| Compound | Symmetry | Functional | Energy of formation [eV/atom] |
|---|---|---|---|
| ZrWC2 | Pnma | DFT-r2SCAN | -0.50 |
| Li2CoCrO4 | R-3m | r²SCAN+U | -2.02 |
| Pb2(SO4)F2 | C2/c | DFT-PBE | -1.75 |
| SrS·2H2O | P4mm | DFT-r2SCAN | -1.38 |
| WBO4 | I41/amd | DFT-PBEsol | -2.16 |
| MnGa3O6 | C2/m | DFT-r2SCAN | -2.02 |
| Ti6Ru9Sn4 | I-4 | DFT-r2SCAN | -0.64 |
| YVI6 | R-3 | r²SCAN+rVV10 | -1.07 |
| Tl2GeTe2 | R-3m | r²SCAN+rVV10 | -0.18 |
| K5Co3O8 | I-4 | r²SCAN+U | -1.34 |
| ScRhSe | F-43m | r²SCAN+rVV10 | -1.17 |
| MoPt | Pmma | DFT-PBE | -0.33 |